Calculated properties

Lu2Mn3Fe [Ama2, No. 40] was studied in r2SCAN, where its formation enthalpy equals -0.04 eV/atom.

Within r2SCAN, Mg2ZnWO6 [R3, No. 146] is found to have a bulk modulus K of 166 GPa.

Within the learned potential PET-OMat, at its own relaxed structure and not DFT's, Li3SmIn4 [Im-3m, No. 229] is found to have a mean atomic volume of the MLFF-optimized structure of 23.36 A^3/atom, an E_f (MLIP energies, MLIP-relaxed geometries) of -0.318 eV/atom and a machine-learned force field energy above the hull of competing phases at MLFF-optimised geometries of 76 meV atom⁻¹.

Within r²SCAN+rVV10, Li2MnSnSe4 [I-4, No. 82] is found to have a net magnetic moment μ of 0.00 μB per atom.

CaSiN2 [I-42d, No. 122] was studied in PBEsol, on the structure from HSE06, where its electronic dielectric constant calculated with PBEsol equals 5.05.

Within PBEsol+DMFT at 600 K, Li2FeO3 [P31, No. 144] (double counting: following, kelvin: 600) is found to have a magnetic-ion contribution to the states at the poorer edge of that gap of 44 %.

Within HSE06, Li4H(NH2)3 [Pmm2, No. 25] is found to have a net magnetic moment μ of 0.00 μB per atom.

Within PBE, AuBe [P213, No. 198] is found to have a bulk modulus K of 150 GPa.

Within optB86b-vdW, Hg2Se [C2/c, No. 15] is found to have a ρ of 9.81 g cm⁻³, an E_compound − E_competing phases of 56 meV atom⁻¹ and a density of states at the Fermi level of 0.16 per eV per atom.

KTlO2 [R-3m, No. 166] was studied in r2SCAN, where its atomic volume equals 15.7 A^3/atom.

Within r²SCAN linear response, Monte Carlo, La2NiO4 [I4/mmm, No. 139] (transition: Néel) is found to have an antiferromagnetic ordering temperature T_N from linear-response exchange parameters of 264 K. Experiment gives La2NiO4 (phase not stated) a Néel temperature of 325 K.

Within r²SCAN+rVV10, Cs2AuInI6 [I4/mmm, No. 139] is found to have a net magnetic moment μ of 0.00 μB per atom.

Within r²SCAN+D4, ScTeI [Pmmn, No. 59] is found to have a ρ of 4.85 g cm⁻³ and an E_compound − E_competing phases of 5 meV atom⁻¹.

MgNiO2 [R-3m] was studied in r²SCAN+U, where its bulk modulus K equals 189 GPa.

Within r2SCAN, CsC2N3 [Imm2] is found to have an atomic volume of 24.5 A^3/atom.

Within r²SCANh, MgGeP2 [I-42d] is found to have a calculated Eg (direct) of 2.19 eV, a ρ of 3.01 g cm⁻³ and an E_compound − E_competing phases of 3 meV atom⁻¹. When MgGeP2 (sphalerite, F-43m) is measured, the band gap is 2.0 eV and the density is 2.92 g/cm³ (298 K, X-ray).

Within r2SCAN, Cr2WN4 [Fd-3m] is found to have a net magnetic moment μ of 0.00 μB per atom.

Within r²SCAN+rVV10, Cs2Mn4SnAs2 [I4/mmm, No. 139] is found to have an atomic volume of 26.0 A^3/atom.

matlockite-type PbIF was studied in PBE, where its net magnetic moment μ equals 0.00 μB per atom.

Within r2SCAN, NaPt4As2 [P42/mnm, No. 136] is found to have a ρ of 13.07 g cm⁻³, an E_compound − E_competing phases of 72 meV atom⁻¹, an energy of cohesion of 4.59 eV/atom and a density of states at the Fermi level of 0.40 per eV per atom.

Within r2SCAN, OsIrB2 [P-6m2, No. 187] is found to have a ρ of 15.96 g cm⁻³, an E_compound − E_competing phases of 41 meV atom⁻¹, an energy of cohesion of 7.13 eV/atom and a density of states at the Fermi level of 0.32 per eV per atom.

Within PBE+U, CrVF5 [C2/c, No. 15] is found to have an atomic volume of 14.2 A^3/atom.

Within r²SCAN+U, CoCrO4 [F-43m, No. 216] is found to have a ρ of 2.12 g cm⁻³. As measured, CoCrO4 (phase not stated) has a density of 4 g/cm³ (298 K).

Within r²SCAN+rVV10, NH4MnF3 [P-4m2, No. 115] is found to have a net magnetic moment μ of 0.00 μB per atom.

BaTa2WSe6 [P6322] was studied in r²SCAN+rVV10, where its net magnetic moment μ equals 0.00 μB per atom.

Within HSEsol, AgZn2AlTe4 [I-4, No. 82] is found to have a net magnetic moment μ of 0.00 μB per atom.

MnFe2C [Pnma, No. 62] was studied in r2SCAN, where its atomic volume equals 9.8 A^3/atom.

Within r2SCAN, Lu2Ge2O7 [P41212, No. 92] is found to have a ρ of 7.29 g cm⁻³, an E_compound − E_competing phases of 18 meV atom⁻¹ and an energy of cohesion of 6.12 eV/atom.

AgHgSCl [P2/m] was studied in r²SCAN+rVV10, where its net magnetic moment μ equals 0.00 μB per atom.

TaMoTe2Se2 [P-6m2] was studied in r²SCAN+rVV10, where its net magnetic moment μ equals 0.12 μB per atom.

Within r²SCAN+rVV10, Ra3(O2)F4 [C2/m, No. 12] is found to have a ρ of 7.24 g cm⁻³, an E_compound − E_competing phases of 16 meV atom⁻¹ and an energy of cohesion of 4.99 eV/atom.

Within DD-r²SCANH with spin-orbit coupling, chalcopyrite CuGaS2 [I-42d, No. 122] is found to have a calculated bandgap energy of 2.24 eV. Experiment gives it a band gap of 2.33 eV.